Computed values

## Cu3VSTe3 (space group #160)
SCAN results
electron effective mass: 1.50 m0

## Pb2CdO2Cl2 (space group C2/m), sheet, 1 layer
r2SCAN+rVV10 results
electron effective mass: 0.77 m0

## HfSeHBr (space group #160), 2D slab, 2 layers
BEEF-vdW results
electron effective mass: 1.36 m0

## half-Heusler HfRhAs (space group #216)
GAM results
electron effective mass: 0.16 m0

## MgZnSi2O6 (space group #15)
r2SCAN meta-GGA results
electron effective mass: 0.47 m0

## SrAs2Se4 (space group #1)
r2SCAN meta-GGA results
electron effective mass: 0.34 m0

## LiBa4B3N6 (space group #229)
r2SCAN meta-GGA results
electron effective mass: 0.55 m0

## Ca2CdSbBi (space group Cmc21)
HSE06 hybrid DFT results
electron effective mass: 0.28 m0

## Cd3ZnTe4 (space group #26)
SOGGA results
electron effective mass: 0.06 m0

## HfTeSe4 (space group #10), 2D slab, 2 layers
LAK results
electron effective mass: 0.19 m0

## AgTaSeS2 (space group #63)
r2SCAN meta-GGA results
remark: doubtful: the gap is so narrow that the bands may be inverted
electron effective mass: 0.42 m0

## In2PAs (space group #26)
r2SCAN meta-GGA results
electron effective mass: 0.04 m0